DFT results

Formula, Symmetry, Theory, Remark, Threshold energy for direct absorption of 1 per micrometer [eV], Theoretical E_onset − Eg [eV], Threshold energy for direct absorption of 10 per micrometer [eV], "Linear absorption coefficient (direct transitions, 589 nm) [per μm]", Ideal solar cell efficiency for a 0.5 μm thick absorber with direct absorption only [%]
rhombohedral CaNiSe₂O₈, R3̄, r2SCAN+U shifted to the HSE06 gap, -, 5.63, 0.63, 5.98, 0.00, 0.0
trigonal cesium lithium plutonium bromide Cs₂LiPuBr₆, P3̄m1, r2SCAN+rVV10 shifted to the HSE06 gap, -, 3.75, 0.22, 5.70, 0.00, 0.2
C16H14O6, Pba2, r2SCAN+rVV10 shifted to the HSE06 gap, -, 3.43, 0.00, 3.48, 0.00, 1.6
monoclinic rubidium iron sulfide Rb₃FeS₃, P2₁/c, r2SCAN+rVV10 shifted to the HSE06 gap, -, 2.90, 0.02, 3.14, 0.00, 5.7
sabinaite (Na₄Zr₂TiO₁₆C₄), -, r2SCAN shifted to the HSE06 gap, -, 5.17, 0.16, 5.39, 0.00, 0.0
GaSi3C3N, Pm, r2SCAN shifted to the HSE06 gap, -, 4.63, 1.03, 5.36, 0.00, 0.0
tetragonal strontium magnesium molybdate, I4/m, r2SCAN shifted to the HSE06 gap, -, 3.80, 0.25, 4.16, 0.00, 0.4
monoclinic tin(II) tetrachloroaluminate, C2/c, r2SCAN+rVV10 shifted to the HSE06 gap, -, 5.04, 0.05, 5.14, 0.00, 0.0
CoPa2MoO8, I-4, r2SCAN+U shifted to the HSE06 gap, -, 3.02, 0.26, 3.46, 0.00, 4.0
UBr3F, C2/m, r2SCAN+rVV10 shifted to the HSE06 gap, -, 3.14, 0.10, 4.55, 0.00, 2.9
monoclinic cesium barium tantalum sulfide CsBaTaS₄, P2₁/m, r2SCAN+rVV10 shifted to the HSE06 gap, -, 3.82, 0.20, 3.99, 0.00, 0.3
rhombohedral barium terbium indium sulfide Ba₃TbInS₆, R3̄c, r2SCAN+rVV10 shifted to the HSE06 gap, 4f levels left out, 3.66, 0.20, 3.79, 0.00, 0.7